{"formula": "InGaZnO4 (indium gallium zinc oxide)", "sg": "P2/m", "case": "vacancy–N defect pair (V_Zn–N_O), with its cations ordered, on the O site with 2 Ga + 2 Zn neighbours at a mean 1.99 Å, net spin 2 μB at charge +1 and 1 μB at charge 0", "xc": "r²SCAN", "remark": "one charge is never the lowest (negative U); such values missed their lab check", "Franck–Condon shift d_FC in charge state +1, from the geometry of charge state 0 [eV]": 1.18, "S_HR in charge state +1, from the geometry of charge state 0": 35, "ħΩ (charge +1, +1/0 configuration coordinate) [meV]": 29, "ħΩ (charge 0, +1/0 configuration coordinate) [meV]": 31}
{"formula": "hexagonal La2O3", "sg": "P-3m1", "case": "Si on La's site next to a vacancy of O, charge +2, at a 6-fold site of O, C1 but nearly Cs symmetry, local vibrational mode: the highest of 4", "xc": "RPBE at r2SCAN's lattice", "remark": "its lab check passed, but had no case like this", "vibrational frequency in the harmonic approximation [cm-1]": 826}
{"formula": "short-circuited W(110)/Pca2_1-Hf0.5Zr0.5O2(001)/W(110) heterostructure", "case": "8 cation planes thick, ordered alloy, bcc W strained to fit the film, abrupt single-domain model, polarization counted from cubic fluorite, polarized from bottom to top, with one added O atom between cation planes 3 and 4 from the bottom, one per 79 Å², neutral cell, planes counted from the interface that the polarization points away from", "xc": "r2SCAN+rVV10", "remark": "not checked against measurements", "band shift due to the defect at cation plane 7, relative to E_F [eV]": 0.00, "band shift due to the defect at cation plane 8, relative to E_F [eV]": 0.00}
{"formula": "(001) face of bare monoclinic ZrO2", "case": "ordered monolayer of the phosphonic acid C4H11O3P (R-PO(OH)2 → RPO3H* + H*, R = butyl, H* on a surface anion), 2.48 molecules per nm², 2 per cell", "xc": "rev-vdW-DF2", "remark": "this kind of calculation missed its lab check; such changes were mostly too negative; the surface may rebuild to a lower form; protons moved, so the layer isn't quite the equation's product; includes a rearrangement of the surface", "Φ_coated − Φ_uncoated (step in E_vac at zero band bending) [eV]": -1.74}
{"formula": "polar orthorhombic (Pca21) ZrO2 with Y on 3.12% of the cation sites, Gd on 3.12% of the cation sites and compensating vacancies on 1.56% of the O sites", "case": "stress-free, one quasi-random Zr30YGdO63 cell, single domain, axis 1 the long one and 3 along the polarization as counted from fluorite", "xc": "r²SCAN", "remark": "not checked against measurements", "piezoelectric strain coefficient d33 [pm/V]": -1.9, "piezoelectric strain coefficient d31 [pm/V]": -2.8, "piezoelectric strain coefficient d32 [pm/V]": -3.2, "piezoelectric strain coefficient d15 [pm/V]": -3.4, "piezoelectric strain coefficient d24 [pm/V]": 8.7, "effective d33,f of a film clamped by its substrate, along c [pm/V]": -3.76}
{"formula": "W", "sg": "Pm-3n", "case": "He interstitial (He_i), most stable site, He next to 4 W", "xc": "r²SCAN", "minimum He-W distance [Å]": 1.81, "He offset from the nearest ideal W position [Å]": 1.72}
{"formula": "amorphous indium zinc oxide with an atomic In:Zn ratio of 5:1", "case": "O atom (bonded to 3 In and 1 Zn at 1.94 to 2.27 Å), defect-free, quenched sample 7", "xc": "HSE06 on r2SCAN geometries", "remark": "such values missed their lab check; a learned potential made the glass", "C_Q(¹⁷O) [MHz]": -3.11}
{"formula": "amorphous indium gallium oxide with an atomic In:Ga ratio of 1:2", "case": "In atom (bonded to 5 O; to 6 O without the defect; 3.12 Å from the defect) at an O vacancy (charge 0; the missing O was bonded to 3 Ga; nearest metals Ga at 1.5 Å, Ga at 1.6 Å, Ga at 2.6 Å, In at 3.1 Å and Ga at 3.4 Å)", "xc": "r²SCAN", "remark": "such values missed their lab check, which had only other elements; a learned potential made the glass", "QCC C_Q for In-115 [MHz]": -393, "η_Q": 0.68}